Simulation summary

compound	system	functional	remark	activation energy of the vacancy hop relative to Ni's own (barrier difference less binding) [eV]
Ga-for-Ni substitution in amorphous Ni55W45	averaged over the different sites	DFT-r2SCAN	this method missed its lab check; a learned potential made the glass; some hops end in hardly any well; only 2 sites gave a value; sites were chosen for an easy hop of the host's atom	-0.21
Nb-for-Ni substitution in amorphous Ni50Ta50	averaged over the different sites	DFT-r2SCAN	this method missed its lab check; a learned potential made the glass; some hops end in hardly any well; only 1 site gave a value; sites were chosen for an easy hop of the host's atom	0.50
P-for-Ni substitution in amorphous Ni50Zr50	averaged over the different sites	DFT-r2SCAN	this method missed its lab check; a learned potential made the glass; only 2 sites gave a value; sites were chosen for an easy hop of the host's atom	0.54